Calculated properties

Na(i) migration in tin(IV) oxide (rutile, q=+1) was studied in CCSD(T) embedded in RPA+ (remark: this method missed its lab check), where its migration barrier along [0 0 1] equals 0.25 eV.

A (20-1) slab of monoclinic La2AgP2O (C2/m, #12) (outermost layer La, subsurface P, from the bulk band edges) was studied in HSE, where its conduction band minimum below the vacuum level equals 3.6 eV.

Within r2SCAN+rVV10, a random alloy of PbxFe1−xS (x = 0.75) (Fm-3m, #225) (remark: The cell didn't keep the structure that is given, since its atoms lie 0.40 Å (rms) from their sites and it was strained by 4%, so its values are those of a distorted form) is found to have a volume per atom of 24 A^3/atom.

A dilute As solute in Y3Pd2Si3 (Cmcm) was studied in r²SCAN (remark: it replaces Si; with a chemical potential of -1.31 eV for the replaced atom), where its dissolution energy from the elemental solute equals -2.41 eV.

Within r2SCAN+U, a neutral Fe vacancy in BaSrFe4O8 (P-31m) (Fe-rich) is found to have a change in total magnetization of 2 μB.

The (010) surface of CdZn3O4 (Pmn21) (ending in CdZnO over O) was studied in r²SCAN, where its calculated surface band gap equals 0.59 eV.

N(S) in cubic Zn4P6N12S (I-43m, #217) (equilibrated with the crystal's decomposition phases) was studied in r2SCAN with HSE06 band edges, where its formation energy with the Fermi level at midgap equals 2.04 eV.

Within r2SCAN+rVV10 with HSE06 band edges, In(Bi) in trigonal Bi4In2S9 (P-3c1, #165) (4d position, fractional coordinates 1/3, 2/3, 0.31, growth conditions that best promote this defect) (remark: further charges may be stable) is found to have a formation energy with the Fermi level at midgap of -0.05 eV.

V3IBr7 (Cm) was studied in HSE, where its calculated monolayer band gap equals 1.22 eV.

Within r2SCAN+rVV10, rhombohedral Ca4S3 (R-3m, #166) is found to have a monolayer strain on release from the crystal of -0.6 %, a bulk layer spacing d of 13.09 angstrom and a shortest interlayer contact of 3.96 angstrom.

Within HSE, a (010) slab of Tutton salt Cs2Mn(SO4)2·6H2O (outermost layer O, subsurface OH, from the bulk band edges) is found to have a conduction band minimum below the vacuum level of 1.0 eV.

Within HSE, a (001) slab of orthorhombic Rb2Zn3S4 (Ibam, #72) (outermost layer half a plane of Rb, subsurface 2 S, from the bulk band edges) is found to have an ionisation energy of 3.2 eV.

Within r²SCAN, a (103) slab of tetragonal HfCo2Si2 (I4/mmm, #139) (outermost layer Co, subsurface Si) is found to have a surface energy of 2.1 J m⁻².

V(B)^0 in tetragonal LaRu4B4 (P42/n, #86) (boron-rich environment) was studied in r²SCAN, where its formation energy equals 2.5 eV.

Within r²SCAN, the (110) surface of Nb5Ge (Cmmm) (ending in half a plane of Ge over Nb) is found to have an azimuthally averaged tensile surface stress of 4.1 N/m.

H(i) in monoclinic Ag2HgSnTe3S (Cm, #8) (growth conditions giving the lowest defect formation energy) was studied in r2SCAN+rVV10 with HSE06 band edges, where its formation energy with the Fermi level at midgap equals 1.03 eV.

A (110) slab of orthorhombic LaNi2Al3 (Cmcm, #63) (outermost layer half a plane of Al, subsurface La) was studied in r²SCAN, where its workfunction equals 2.9 eV.

The (101) surface of MnU2N3 (Immm) (ending in U over N) was studied in r²SCAN, where its workfunction equals 2.4 eV.

Li(i) migration in carbon (diamond-cubic, q=+1) was studied in CCSD(T) embedded in RPA+, where its migration barrier in all three dimensions equals 1.94 eV.

A (102) slab of tetragonal NbV3O10 (P-4m2, #115) (outermost layer O, subsurface O (out of VO3), half a plane of O, NbO2 (out of NbO3), V (out of VO) and O, from the bulk band edges) was studied in r2SCAN+rVV10, where its conduction band minimum below the vacuum level equals 6.9 eV.

Within r²SCAN, a random alloy of Co2Fe0.25Mn0.75Al (Fm-3m, #225) is found to have a mean Co–Fe NN distance of 2.44 angstrom and a mean Co–Mn NN distance of 2.46 angstrom.

Mg(i) in 2H-tungsten(IV) sulfide (P63/mmc, #194) (growth conditions giving the lowest defect formation energy) was studied in r2SCAN+rVV10 with HSE06 band edges (remark: further charges may be stable), where its formation energy with the Fermi level at midgap equals 2.46 eV.

Interstitial Cl in BaCl2·H2O (Pnma) was studied in HSE, where its charge-state transition level (-/+) referenced to the VBM equals 1.94 eV and its charge-state transition level (-/+) under the CBM equals 4.68 eV.

Within HSE, Ba(i) in rhombohedral barium hydride nitride (R-3m, #166) (remark: further charges may be stable) is found to have a charge-state transition level (+/2+) referenced to the VBM of 1.39 eV, a charge-state transition level (+/2+) under the CBM of 0.59 eV, a charge-state transition level (0/+) referenced to the VBM of 1.56 eV and a charge-state transition level (0/+) under the CBM of 0.42 eV.